Computed values

Within r²SCAN+rVV10, P-6m2 WC(10-10) on Fd-3m ZnRh2O4(110) is found to have a smallest cross-interface atomic separation of 1.36 Å and an interface dipole barrier of 0.65 eV. Pt in place of Ti at the interface of TiSi(001) on Si(111) (1.95×10¹⁴ per cm²) was studied in r²SCAN (remark: another sort of site lies lower; the contact is strongly strained; an idealized interface; this method failed its lab check), where its E(Si site, interior of Si) − E(main interface site) equals 0.43 eV, its site energy when replacing a host atom in the second silicon atomic layer, with the main interface site taken as zero equals -0.49 eV, its relative energy when substituting for Si in the first Si atomic layer (main interface site = 0) equals -0.50 eV, its site energy when replacing titanium in the second atomic layer of TiSi, with the main interface site taken as zero equals 0.25 eV, its relative energy when substituting for Ti in the first TiSi atomic layer (main interface site = 0) equals 0.00 eV and its energy difference (Ti site in the 3rd atomic plane of TiSi minus main interface site) equals 0.20 eV. GeTe(100) [Fm-3m] covered by LuS(100) [Fm-3m] was studied in r²SCAN+rVV10 with HSE06 band edges (remark: this method failed a lab check: a barrier's change between two metals on one substrate), where its electron injection barrier equals -0.04 eV and its hole injection barrier equals 0.32 eV. Within r²SCAN with HSE06 band edges, LaZn5 on a 6H-SiC(0001) substrate (remark: this method failed its lab check) is found to have an electron injection barrier of 0.88 eV and a hole injection barrier of 2.03 eV.